First-principles data

## orthorhombic O5 Ta2 [Cmmm], neutral H at an interstitial site, 28-site supercell
GGA-PBEsol results
calculated largest gap near E_F: 2.314 eV
calculated energy gap between occupied and unoccupied states: 0.000 eV
experiment: undoped O5 Ta2 (phase not stated): band gap = 3.9 eV

## brizziite (NaSbO₃), neutral Na monovacancy, 40-site supercell
SCAN results
net spin magnetization integrated over the cell: 1 Bohr magnetons
largest local spin magnetic moment μ_spin: 0.103 Bohr magnetons

## rhombohedral ordered AlP₀.₇₅As₀.₂₅(112̄0) slab [R3m], 9.8 Å thick
r2SCAN meta-GGA results
electron affinity: 4.7 eV

## cubic Ag1 Li3 [Fm3̄m]
GGA-PBE results
electronic density of states near the Fermi level (within about 0.4 eV): 0.372 states/eV per atom
Hill shear modulus: 8.07 GPa
Young's modulus (Voigt–Reuss–Hill average): 22.32 GPa
highest Γ-point phonon frequency of the simulation cell: 381.4 cm-1
Poisson's ratio (Hill): 0.383